## 9R elemental lithium(10-14) surface
r²SCAN+rVV10 results
work function: 3.2 eV
observed: Li (phase not stated): work function = 2.9 eV (relatively uncertain value, field emission)

## B33 ZrAl(100) surface
r²SCAN+rVV10 results
work function: 3.3 eV

## Cu2 Te2 Tl1(001) surface (No. 139)
r²SCAN+rVV10 results
work function: 3.5 eV

## Fe4 Zn1(10-10) surface (No. 166)
r²SCAN results
work function: 4.2 eV

## Al6 Fe5 Mn1(010) surface (No. 65)
r²SCAN results
work function: 4.6 eV

## C1 Ce1 Cr2 Si2(113) surface (No. 123)
r²SCAN results
work function: 4.0 eV

## Be1 Mo1(041) surface (No. 63)
r²SCAN results
work function: 4.5 eV

## Hf2 Pd3 Zn1(110) surface (No. 99)
r²SCAN results
work function: 4.4 eV

## Ag2 Sb1 Se3(011) surface (No. 62)
r²SCAN+rVV10 results
work function: 5.1 eV

## C1 In1 Nb1 V1(10-10) surface (No. 164)
GGA-PBEsol results
work function: 4.2 eV

## Mn3 Pt1 Ti4(112) surface (No. 47)
r²SCAN results
work function: 4.3 eV

## UAl (Cmcm), (041) surface
r²SCAN results
work function: 3.9 eV

## Al1 Sn2 Zr5(112) surface (No. 140)
GGA-PBEsol results
work function: 3.7 eV

## Al1 Tc2(107) surface (No. 139)
GGA-PBEsol results
work function: 4.2 eV

## P1 Sc2 Sn1(21-30) surface (No. 194)
r²SCAN results
work function: 3.4 eV

## C1 Co1 Er1(102) surface (No. 131)
r²SCAN results
work function: 3.6 eV